Simulation summary

r2SCAN+rVV10 predicts that one NO molecule in BPSG oxide with atomic ratios B/Si = 3/14 and P/Si = 2/14 (simulation cell Si28B6P4O75) (at one cell's bottleneck, in a ring of 7 Si, 1 B, 1 P and 9 O atoms, centred 2.21 Å from the nearest atom of the undisturbed glass, closest contact N to B 2.52 Å) (remark: not checked against measurements; the glass is a bond-switching model; the search can miss sites where the gas takes an electron or reacts) has a barrier to permeation (highest point of the easiest path through the glass, relative to the free gas) of 0.39 eV, a barrier to diffusion (highest point of the easiest path through the glass, relative to the lowest site) of 0.74 eV and a zero-point correction to the barrier to permeation of 0.05 eV.

rev-vdW-DF2 on r2SCAN+rVV10 geometries gives one Ar atom in vitreous GeO2 (at one cell's bottleneck, in a ring of 8 Ge and 8 O atoms, centred 2.09 Å from the nearest atom of the undisturbed glass, closest contact Ar to O 2.60 Å) (remark: not checked against measurements; a learned potential made the glass) a barrier to permeation (highest point of the easiest path through the glass, relative to the free gas) of 1.06 eV and a barrier to diffusion (highest point of the easiest path through the glass, relative to the lowest site) of 1.28 eV.

PBE0-D3(BJ) on r2SCAN+rVV10 geometries gives one He atom in amorphous Na2Si2O5 (at one cell's bottleneck, in a ring of 1 Na, 5 Si and 6 O atoms, centred 1.51 Å from the nearest atom of the undisturbed glass, closest contact He to Na 2.01 Å) (remark: not checked against measurements; a learned potential made the glass; the top is approximate, as no saddle converged) a barrier to permeation (highest point of the easiest path through the glass, relative to the free gas) of 0.65 eV and a barrier to diffusion (highest point of the easiest path through the glass, relative to the lowest site) of 0.63 eV.

r2SCAN on r2SCAN+rVV10 geometries gives one NH3 molecule in amorphous SiOₓ with x = 1.5 (modelled as Si44O66) (at one cell's bottleneck, in a ring of 9 Si and 6 O atoms, centred 1.85 Å from the nearest atom of the undisturbed glass, closest contact H to O 1.90 Å) (remark: not checked against measurements; the glass is a bond-switching model; for the intact gas, which may also react with the glass) a barrier to permeation (highest point of the easiest path through the glass, relative to the free gas) of 1.07 eV and a barrier to diffusion (highest point of the easiest path through the glass, relative to the lowest site) of 1.47 eV.